Computed values

## Ni₂Al₃ [P6₃/mmc]
PBEsol+DMFT results
largest lasting moment of a d shell in the paramagnet: 0.026 μB
largest instantaneous moment of a d shell: 0.931 μB
mass enhancement of the quasiparticles: 1.093

## Co₂AlSi [P4/mmm]
PBEsol+DMFT results
largest lasting moment of a d shell in the paramagnet: 0.299 μB
largest instantaneous moment of a d shell: 1.322 μB
mass enhancement of the quasiparticles: 1.589

## Ta₅VCN₂ [P3m1]
PBEsol+DMFT results
largest lasting moment of a d shell in the paramagnet: 0.217 μB
largest instantaneous moment of a d shell: 1.845 μB
mass enhancement of the quasiparticles: 1.098

## 3R-niobium disulfide, +3% [112̄0]/[0001] shear strain
PBEsol+DMFT results
largest lasting moment of a d shell in the paramagnet: 0.252 μB
largest instantaneous moment of a d shell: 1.690 μB
mass enhancement of the quasiparticles: 1.185

## HfCo₅ [Cmmm]
PBEsol+DMFT results
largest lasting moment of a d shell in the paramagnet: 0.654 μB
largest instantaneous moment of a d shell: 1.568 μB
mass enhancement of the quasiparticles: 1.995

## MoIrPt8 [P4/m]
PBEsol+DMFT results
largest lasting moment of a d shell in the paramagnet: 0.078 μB
largest instantaneous moment of a d shell: 1.788 μB
mass enhancement of the quasiparticles: 1.012

## MoPd [Pmma]
PBEsol+DMFT results
largest lasting moment of a d shell in the paramagnet: 0.144 μB
largest instantaneous moment of a d shell: 1.794 μB
mass enhancement of the quasiparticles: 1.139

## Cu₂CoCrO₄ [C2/m], (001) in-plane biaxial strain of -1.2%
PBEsol+DMFT results
largest lasting moment of a d shell in the paramagnet: 2.849 μB
largest instantaneous moment of a d shell: 3.012 μB

## Mn₃Co [Pmmm]
PBEsol+DMFT results
largest lasting moment of a d shell in the paramagnet: 0.810 μB
largest instantaneous moment of a d shell: 2.197 μB
mass enhancement of the quasiparticles: 1.907

## Ti₄C₃Si [Pmm2]
PBEsol+DMFT results
largest lasting moment of a d shell in the paramagnet: 0.103 μB
largest instantaneous moment of a d shell: 1.541 μB
mass enhancement of the quasiparticles: 1.116

## Ta2Ti [I4/mmm]
PBEsol+DMFT results
largest lasting moment of a d shell in the paramagnet: 0.252 μB
largest instantaneous moment of a d shell: 1.630 μB
mass enhancement of the quasiparticles: 1.091

## Mg₂NiN₂ [C2/m], (001) in-plane biaxial strain of -1.5%
PBEsol+DMFT results
largest lasting moment of a d shell in the paramagnet: 0.072 μB
largest instantaneous moment of a d shell: 1.052 μB
mass enhancement of the quasiparticles: 1.252

## CoRh [Amm2], constrained to the FeCo lattice
PBEsol+DMFT results
remark: doubtful: the result may owe much to the strain of another method's geometry
largest lasting moment of a d shell in the paramagnet: 0.374 μB
mass enhancement of the quasiparticles: 1.460

## MoTe₂ (molybdenum ditelluride) [P6̄m2]
PBEsol+DMFT results
largest lasting moment of a d shell in the paramagnet: 0.041 μB
largest instantaneous moment of a d shell: 1.786 μB

## NiO2 [P63mc]
PBEsol+DMFT results
largest lasting moment of a d shell in the paramagnet: 0.000 μB
largest instantaneous moment of a d shell: 1.191 μB

## CoGa2 [P4/mmm]
PBEsol+DMFT results
largest lasting moment of a d shell in the paramagnet: 0.129 μB
largest instantaneous moment of a d shell: 1.367 μB
mass enhancement of the quasiparticles: 1.251

## Hf₄NiZn [Cmmm]
PBEsol+DMFT results
largest lasting moment of a d shell in the paramagnet: 0.083 μB
largest instantaneous moment of a d shell: 1.027 μB
mass enhancement of the quasiparticles: 1.057

## TiAl3Co4 [Im-3m]
PBEsol+DMFT results
largest lasting moment of a d shell in the paramagnet: 0.179 μB
largest instantaneous moment of a d shell: 1.588 μB
mass enhancement of the quasiparticles: 1.398

## NiSe₂ (nickel diselenide) [P3̄m1], (0001) in-plane biaxial strain of -2.4%
PBEsol+DMFT results
largest lasting moment of a d shell in the paramagnet: 0.084 μB
largest instantaneous moment of a d shell: 1.087 μB
mass enhancement of the quasiparticles: 1.125

## NiPSe3 [C2/m], +3.6% biaxial strain in the (001) plane
PBEsol+DMFT results
remark: not the ground state
largest lasting moment of a d shell in the paramagnet: 1.818 μB
largest instantaneous moment of a d shell: 1.880 μB

## RuIrGeSi [P4mm]
PBEsol+DMFT results
largest lasting moment of a d shell in the paramagnet: 0.047 μB
largest instantaneous moment of a d shell: 1.422 μB
mass enhancement of the quasiparticles: 1.053

## SrRu₂Ge₂ [I4/mmm]
PBEsol+DMFT results
largest lasting moment of a d shell in the paramagnet: 0.052 μB
largest instantaneous moment of a d shell: 1.436 μB
mass enhancement of the quasiparticles: 1.119

## K₃MgCoBiO₆ [C2]
PBEsol+DMFT results
largest lasting moment of a d shell in the paramagnet: 2.887 μB
largest instantaneous moment of a d shell: 2.910 μB

## MnCd₃Se₄ [P4̄2m]
PBEsol+DMFT results
largest lasting moment of a d shell in the paramagnet: 4.815 μB
largest instantaneous moment of a d shell: 4.834 μB